First-principles data

reaction Rh(CH3C(O)CHC(CH2)O)(acac)2* → Rh(acac)2* + CH3C(O)CHC(CH2)O* on Rh(111) precovered with 23.5 B per nm², 1.57 nm² cell, acac: acetylacetonate
functional: rev-vdW-DF2
remark: the layer has a lower arrangement that the search missed; the surface itself rearranges; counts from the reactant's rearranged layer; the search may have missed a lower arrangement of the layer
Rh-O distance in the transition state (breaking bond): 2.61 Å
magnitude of the transition state's imaginary frequency (rigid slab): 124 cm-1
net Bader charge on the adsorbate in the transition state: -3.09 e
zero-point correction to the forward barrier: -0.07 eV